First-principles data

EV93 gives BaCdH4F8 (space group F222) (remark: doubtful) a hole effective mass m_h* harmonically averaged over directions of 5.522 m0.
TASK predicts that Se (space group C222_1, No. 20) (-1% [010] uniaxial strain) has a hole effective mass m_h* harmonically averaged over directions of 0.885 m0. Experimentally, unstrained Se (trigonal, P3121) has a hole mass of 1.4 m_e (density-of-states).
HSE06+D3 predicts that COTe (space group R3m, No. 160) (+1% [11-20] uniaxial strain) (remark: doubtful) has a hole effective mass m_h* harmonically averaged over directions of 1.768 m0.
r2SCAN+D3(BJ) predicts that C2N2Se3 (space group Pnma) (at 2 GPa) (remark: doubtful) has a hole effective mass m_h* harmonically averaged over directions of 1.173 m0.
LDA predicts that Zn3SeTe2 (space group C222, No. 21) (remark: doubtful) has a hole effective mass m_h* harmonically averaged over directions of 0.256 m0.
rev-vdW-DF2 predicts that AlB3N4 (space group Cm, No. 8) has a hole effective mass m_h* harmonically averaged over directions of 1.557 m0, an isotropic shear modulus μ (Hill approximation) of 82.48 GPa, an E_Hill of 217.0 GPa, a Hill-averaged Poisson ratio of 0.316 and a polycrystalline longitudinal elastic wave velocity v_l of 10.45 km s⁻¹.
r2SCAN gives LiAgIn2Se4 (space group I-4) (+2% biaxial strain in the (100) plane) a hole effective mass m_h* harmonically averaged over directions of 0.363 m0, an E_strained − E_unstrained of 2.674 meV/atom and a mean biaxial stress (tension positive) of 0.775 GPa.
r2SCAN predicts that Cd7BeS6Se2 (space group P3m1, No. 156) has a hole effective mass m_h* harmonically averaged over directions of 0.474 m0.
LDA gives C16H4Cl4N4 (space group P-1, No. 2) (P = 6 GPa) (remark: doubtful) a hole effective mass m_h* harmonically averaged over directions of 1.479 m0.
r2SCAN+D3(BJ) predicts that LaFCl2 (space group R3m, No. 160) (+1.5% [1-100] uniaxial strain) has a hole effective mass m_h* harmonically averaged over directions of 1.139 m0, an E_strained − E_unstrained of 1.245 meV/atom and a σ_uniaxial (tensile > 0) of 1.194 GPa.
r2SCAN gives Ba2PbTe3 (space group P-3m1, No. 164) (under biaxial strain of +2% in the (0001) plane, other dimensions fixed) a hole effective mass m_h* harmonically averaged over directions of 0.661 m0, an E_strained − E_unstrained of 6.868 meV/atom and a mean biaxial stress (tension positive) of 1.374 GPa.
r2SCAN gives MgHg3Se4 (space group C2/m, No. 12) a hole effective mass m_h* harmonically averaged over directions of 0.388 m0.
r2SCAN gives H8NC3Cl (space group P2_1/c, No. 14) a hole effective mass m_h* harmonically averaged over directions of 3.381 m0.
r2SCAN predicts that Cd4Be3S6Se (space group R3m) has a hole effective mass m_h* harmonically averaged over directions of 0.538 m0.
PBEsol predicts that Na2Ba2UO2S4 (space group P-1) has a hole effective mass m_h* harmonically averaged over directions of 1.619 m0.
PBEsol predicts that Li2ScInS4 (space group P2221) (remark: doubtful) has a hole effective mass m_h* harmonically averaged over directions of 1.333 m0.
r2SCAN+rVV10 predicts that SnSi4O9 (space group C2, No. 5) (P = 6 GPa) has a hole effective mass m_h* harmonically averaged over directions of 2.439 m0.
r2SCAN predicts that Li6PO5I (space group F-43m, No. 216) (under biaxial strain of +3% in the (001) plane, other dimensions fixed) (remark: doubtful) has a hole effective mass m_h* harmonically averaged over directions of 3.802 m0.
PBEsol predicts that SrCuSeF (space group P4/nmm, No. 129) (remark: doubtful) has a hole effective mass m_h* harmonically averaged over directions of 0.607 m0.
rev-vdW-DF2 predicts that Sn2GeS6 (space group P-3m1) has a hole effective mass m_h* harmonically averaged over directions of 0.885 m0.
PBEsol predicts that GaAl4As5 (space group I-4m2, No. 119) has a hole effective mass m_h* harmonically averaged over directions of 0.203 m0, an isotropic shear modulus μ (Hill approximation) of 40.09 GPa, an E_Hill of 101.4 GPa, a Hill-averaged Poisson ratio of 0.264 and a calculated Vickers hardness (empirical relation) of 6.053 GPa.
HSE06+D3(BJ) predicts that C2H6Mg (space group P21/c) (remark: doubtful) has a hole effective mass m_h* harmonically averaged over directions of 2.014 m0.
rev-vdW-DF2 gives H5NCl2 (space group Imm2, No. 44) (+5.4% [010]/[001] shear strain) (remark: doubtful) a hole effective mass m_h* harmonically averaged over directions of 4.500 m0.
MS-B86bl gives MgCd4Zn3Te8 (space group P3m1, No. 156) a hole effective mass m_h* harmonically averaged over directions of 0.266 m0.
r2SCAN+D4 predicts that SeS (space group C2, No. 5) has a hole effective mass m_h* harmonically averaged over directions of 0.895 m0.
TASK predicts that CsSrCO3F (space group P-6m2, No. 187) (under biaxial strain of -3% in the (11-20) plane, other dimensions fixed) (remark: doubtful) has a hole effective mass m_h* harmonically averaged over directions of 2.255 m0.
PBEsol gives Ba3GeTe4 (space group P4/mmm, No. 123) a hole effective mass m_h* harmonically averaged over directions of 0.414 m0 and a median photon energy hν for optical transitions of 2.753 eV.
PBEsol gives PbCd4Se5 (space group Imm2, No. 44) (-4.5% axial strain along [001] at fixed cross-section) (remark: doubtful) a hole effective mass m_h* harmonically averaged over directions of 4.466 m0.
WC gives MgTiO3 (space group Cmcm) a hole effective mass m_h* harmonically averaged over directions of 0.751 m0.
rVV10 predicts that C2H8N4O3 (space group P2_1/c, No. 14) (P = 1 GPa) (remark: doubtful) has a hole effective mass m_h* harmonically averaged over directions of 3.638 m0.
r2SCAN predicts that rhombohedral Bi2Te3 (space group R-3m) (+2.4% uniaxial strain along [0001], other dimensions held) has a hole effective mass m_h* harmonically averaged over directions of 0.279 m0. Experimentally, unstrained Bi2Te3 (R-3m) has a hole mass of 0.21 m_e (300 K).
PBEsol predicts that YSc2AlN4 (space group C2/m) (remark: doubtful: the gap is so narrow that the bands may be inverted) has a hole effective mass m_h* harmonically averaged over directions of 0.399 m0.